Relaxed structures from a DFT study of SiHBr2 adsorbed on Mo/Si-terminated tetragonal MoSi2(110)

They can include metastable forms and reference structures, such as a clean host or a free molecule. Learned potentials proposed many of the starting structures, and made any amorphous part.

A slab (Br2HMo28Si57), relaxed in rev-vdW-DF2 with the first 42 atoms held:
88
Lattice="12.0174 0 0 -6.0044 10.4182 0 0 0 22.5" pbc="T T F"
Si 10.746 0.245 6
Mo 8.155 0.744 6
Si 5.564 1.243 6
Si 3.021 1.733 6
Mo 0.43 2.232 6
Si 9.857 2.732 6
Si 7.314 3.222 6
Mo 4.723 3.721 6
Si 2.132 4.22 6
Si -0.411 4.71 6
Mo -3.002 5.209 6
Si 6.424 5.708 6
Si 3.881 6.198 6
Mo 1.29 6.697 6
Si -1.301 7.197 6
Si -3.844 7.686 6
Mo 5.583 8.186 6
Si 2.992 8.685 6
Si 0.449 9.175 6
Mo -2.142 9.674 6
Si -4.733 10.173 6
Mo 0 0 8.274
Si 9.426 0.499 8.274
Si 6.884 0.989 8.274
Mo 4.293 1.488 8.274
Si 1.702 1.988 8.274
Si -0.841 2.477 8.274
Mo 8.585 2.977 8.274
Si 5.994 3.476 8.274
Si 3.451 3.966 8.274
Mo 0.86 4.465 8.274
Si -1.731 4.964 8.274
Si 7.744 5.454 8.274
Mo 5.153 5.953 8.274
Si 2.562 6.452 8.274
Si 0.019 6.942 8.274
Mo -2.572 7.441 8.274
Si 6.854 7.941 8.274
Si 4.312 8.431 8.274
Mo 1.721 8.93 8.274
Si -0.871 9.429 8.274
Si -3.413 9.919 8.274
Mo 8.156 0.759 10.538
Si 3.042 1.733 10.54
Mo 0.438 2.232 10.502
Si 9.827 2.744 10.527
Mo 4.722 3.723 10.522
Mo 9.003 5.208 10.511
Mo 1.287 6.671 10.549
Mo 5.585 8.201 10.53
Mo -2.137 9.678 10.511
Si 10.744 0.236 10.574
Si 5.575 1.242 10.573
Si 7.299 3.23 10.582
Si 2.141 4.214 10.569
Si -0.417 4.706 10.559
Si 6.421 5.714 10.57
Si 3.878 6.2 10.583
Si -1.299 7.2 10.571
Si -3.846 7.693 10.565
Si 2.99 8.676 10.577
Si 0.453 9.171 10.574
Si -4.726 10.17 10.576
Si -0.898 2.434 12.631
Mo 4.306 1.498 12.713
Si 1.774 1.994 12.732
Mo 5.153 5.955 12.724
Mo -2.575 7.447 12.716
Mo 1.718 8.916 12.729
Mo 0.024 0.045 12.771
Si 9.38 0.458 12.833
Mo 8.633 2.999 12.771
Si 5.973 3.483 12.842
Mo 0.784 4.362 12.803
Si -1.743 5.029 12.773
Si 7.76 5.479 12.828
Si 6.829 7.929 12.843
Si 4.352 8.421 12.847
Si -0.888 9.444 12.831
Si -3.366 9.921 12.816
Si 6.934 0.99 12.868
Si 3.482 3.966 12.87
Si 2.508 6.424 12.891
Si 0.044 6.935 12.874
Si 0.082 3.45 15.002
Br 0.291 0.943 15.363
Br 9.579 3.246 15.368
H 0.301 3.707 16.47

A slab (Br2HMo28Si57), relaxed in rev-vdW-DF2 with the first 42 atoms held:
88
Lattice="12.0174 0 0 -6.0044 10.4182 0 0 0 22.5" pbc="T T F"
Si 10.746 0.245 6
Mo 8.155 0.744 6
Si 5.564 1.243 6
Si 3.021 1.733 6
Mo 0.43 2.232 6
Si 9.857 2.732 6
Si 7.314 3.222 6
Mo 4.723 3.721 6
Si 2.132 4.22 6
Si -0.411 4.71 6
Mo -3.002 5.209 6
Si 6.424 5.708 6
Si 3.881 6.198 6
Mo 1.29 6.697 6
Si -1.301 7.197 6
Si -3.844 7.686 6
Mo 5.583 8.186 6
Si 2.992 8.685 6
Si 0.449 9.175 6
Mo -2.142 9.674 6
Si -4.733 10.173 6
Mo 0 0 8.274
Si 9.426 0.499 8.274
Si 6.884 0.989 8.274
Mo 4.293 1.488 8.274
Si 1.702 1.988 8.274
Si -0.841 2.477 8.274
Mo 8.585 2.977 8.274
Si 5.994 3.476 8.274
Si 3.451 3.966 8.274
Mo 0.86 4.465 8.274
Si -1.731 4.964 8.274
Si 7.744 5.454 8.274
Mo 5.153 5.953 8.274
Si 2.562 6.452 8.274
Si 0.019 6.942 8.274
Mo -2.572 7.441 8.274
Si 6.854 7.941 8.274
Si 4.312 8.431 8.274
Mo 1.721 8.93 8.274
Si -0.871 9.429 8.274
Si -3.413 9.919 8.274
Mo 8.155 0.735 10.529
Mo 0.433 2.248 10.53
Mo 4.733 3.724 10.524
Mo 9.011 5.212 10.53
Si 3.891 6.196 10.537
Mo 1.27 6.7 10.496
Mo 5.588 8.177 10.525
Mo -2.138 9.67 10.515
Si 10.751 0.254 10.566
Si 5.573 1.24 10.571
Si 3.025 1.724 10.567
Si 9.856 2.736 10.574
Si 7.312 3.221 10.582
Si 2.128 4.218 10.564
Si -0.42 4.711 10.575
Si 6.435 5.706 10.571
Si -1.309 7.197 10.565
Si -3.848 7.687 10.581
Si 2.99 8.691 10.564
Si 0.442 9.178 10.575
Si -4.729 10.171 10.565
Si 2.537 6.459 12.645
Mo 0.009 0.01 12.715
Mo 4.301 1.469 12.718
Mo 8.587 2.987 12.727
Mo -2.577 7.435 12.726
Si 9.419 0.541 12.824
Si 1.69 1.962 12.819
Si -0.81 2.481 12.841
Si 3.484 3.896 12.785
Mo 0.914 4.484 12.774
Si -1.745 4.97 12.846
Mo 5.042 5.972 12.793
Si 0.013 6.944 12.807
Si 4.362 8.483 12.79
Mo 1.762 8.897 12.771
Si -0.885 9.407 12.836
Si -3.385 9.904 12.824
Si 6.922 0.995 12.85
Si 5.961 3.48 12.883
Si 7.741 5.457 12.858
Si 6.813 7.945 12.879
Si 3.944 6.186 15.028
Br 1.877 4.745 15.378
Br 2.573 8.29 15.382
H 4.3 6.109 16.489

A slab (Br2HMo28Si57), relaxed in rev-vdW-DF2 with the first 42 atoms held:
88
Lattice="12.0174 0 0 -6.0044 10.4182 0 0 0 22.5" pbc="T T F"
Si 10.746 0.245 6
Mo 8.155 0.744 6
Si 5.564 1.243 6
Si 3.021 1.733 6
Mo 0.43 2.232 6
Si 9.857 2.732 6
Si 7.314 3.222 6
Mo 4.723 3.721 6
Si 2.132 4.22 6
Si -0.411 4.71 6
Mo -3.002 5.209 6
Si 6.424 5.708 6
Si 3.881 6.198 6
Mo 1.29 6.697 6
Si -1.301 7.197 6
Si -3.844 7.686 6
Mo 5.583 8.186 6
Si 2.992 8.685 6
Si 0.449 9.175 6
Mo -2.142 9.674 6
Si -4.733 10.173 6
Mo 0 0 8.274
Si 9.426 0.499 8.274
Si 6.884 0.989 8.274
Mo 4.293 1.488 8.274
Si 1.702 1.988 8.274
Si -0.841 2.477 8.274
Mo 8.585 2.977 8.274
Si 5.994 3.476 8.274
Si 3.451 3.966 8.274
Mo 0.86 4.465 8.274
Si -1.731 4.964 8.274
Si 7.744 5.454 8.274
Mo 5.153 5.953 8.274
Si 2.562 6.452 8.274
Si 0.019 6.942 8.274
Mo -2.572 7.441 8.274
Si 6.854 7.941 8.274
Si 4.312 8.431 8.274
Mo 1.721 8.93 8.274
Si -0.871 9.429 8.274
Si -3.413 9.919 8.274
Mo 8.155 0.739 10.5
Mo 0.432 2.231 10.509
Mo 4.722 3.72 10.508
Mo 1.289 6.699 10.511
Mo 5.583 8.19 10.511
Si 0.444 9.174 10.55
Mo -2.142 9.677 10.5
Si 10.745 0.247 10.559
Si 5.569 1.243 10.553
Si 3.02 1.733 10.556
Si 9.861 2.72 10.593
Si 7.303 3.213 10.594
Si 2.145 4.217 10.557
Si -0.398 4.705 10.556
Mo 9.014 5.204 10.646
Si 6.41 5.71 10.556
Si 3.87 6.204 10.557
Si -1.297 7.203 10.604
Si -3.844 7.694 10.602
Si 2.993 8.686 10.557
Si -4.731 10.173 10.556
Mo 0.004 0.004 12.711
Mo 4.291 1.472 12.701
Mo 0.902 4.458 12.704
Mo 5.114 5.971 12.704
Mo 1.72 8.95 12.7
Si 9.409 0.478 12.782
Si 6.898 0.963 12.787
Si 1.689 1.989 12.809
Si -0.79 2.465 12.827
Mo 8.574 2.916 12.793
Si 5.936 3.482 12.833
Si 3.482 3.964 12.824
Si 2.537 6.462 12.826
Si 0.09 6.952 12.838
Mo -2.561 7.501 12.83
Si 6.794 7.97 12.833
Si 4.321 8.44 12.813
Si -0.877 9.475 12.786
Si -3.395 9.958 12.78
Si -1.571 4.972 12.882
Si 7.602 5.521 12.88
Si 8.975 4.992 14.623
Br -2.418 8.177 15.357
Br 8.557 2.65 15.491
H -2.962 5.53 16.008
